At the r²SCAN level, In5GaP5Sb [Pmm2] shows a lowest q = 0 optical phonon frequency ν_opt (minus sign if imaginary) of 35.88 cm⁻¹, an isotropic average of the lattice thermal conductivity tensor at room temperature of 13.93 W m-1 K-1 and a Tr(κL)/3 at room temperature with zero isotopic mass variance of 14.05 W m-1 K-1. According to MACE-MPA-0 (machine-learned potential), KCd2InSe4 [No. 121] has a lowest q = 0 optical phonon frequency ν_opt (minus sign if imaginary) of 35.80 cm⁻¹. According to r²SCAN, Na3HF2 [No. 71] has a lowest q = 0 optical phonon frequency ν_opt (minus sign if imaginary) of 158.9 cm⁻¹, an average high-frequency dielectric constant of 2.090 and a direction-averaged n(0) of 1.446. At the r²SCAN level, AgCuHgSiS4 [No. 82] shows a lowest q = 0 optical phonon frequency ν_opt (minus sign if imaginary) of 32.36 cm⁻¹. At the r²SCAN level, Mo3AlGa2Sb3 [Fmm2] shows a lowest q = 0 optical phonon frequency ν_opt (minus sign if imaginary) of 108.7 cm⁻¹. According to PET-OMAD-S (machine-learned potential), TiSe2 [No. 60] ((001) plane strained biaxially by -0.8%) has a lowest q = 0 optical phonon frequency ν_opt (minus sign if imaginary) of 67.95 cm⁻¹. At the HISS level, CuAu-type InMg shows a lowest q = 0 optical phonon frequency ν_opt (minus sign if imaginary) of 143.8 cm⁻¹. According to PBEsol, SrPt2GeAl [I-4m2] has a lowest q = 0 optical phonon frequency ν_opt (minus sign if imaginary) of 90.12 cm⁻¹, a phonon-limited basal-plane resistivity at room temperature of 13.24 μΩ cm, a 300 K lattice-scattering resistivity along c of 43.84 μΩ cm, a λep of 0.467 and an electron mean free path λ (300 K) of 7.204 nm. At the MACE-MPA-0 (machine-learned potential) level, In3BN3P [No. 156] shows a lowest q = 0 optical phonon frequency ν_opt (minus sign if imaginary) of 46.82 cm⁻¹. At the r²SCAN level, δ-AuSn ((0001) plane strained biaxially by -2.4%) shows a lowest q = 0 optical phonon frequency ν_opt (minus sign if imaginary) of 58.19 cm⁻¹. According to PBEsol, Ge5Si [No. 4] has a lowest q = 0 optical phonon frequency ν_opt (minus sign if imaginary) of 51.87 cm⁻¹. At the HISS level, Sc2Al3Ge [No. 166] shows a lowest q = 0 optical phonon frequency ν_opt (minus sign if imaginary) of 120.4 cm⁻¹. According to rVV10, TiSnO [No. 156] has a lowest q = 0 optical phonon frequency ν_opt (minus sign if imaginary) of 68.85 cm⁻¹. According to PBEsol, Pb4Ir2Pt2C3N [No. 69] has a lowest q = 0 optical phonon frequency ν_opt (minus sign if imaginary) of -45.33 cm⁻¹. At the r²SCAN level, Pb4SSe2Te [No. 123] ((001) plane strained biaxially by +0.5%) shows a lowest q = 0 optical phonon frequency ν_opt (minus sign if imaginary) of -75.26 cm⁻¹. According to r2SCAN+D3(BJ), tellurobismuthite (Bi2Te3) has a lowest q = 0 optical phonon frequency ν_opt (minus sign if imaginary) of 38.56 cm⁻¹.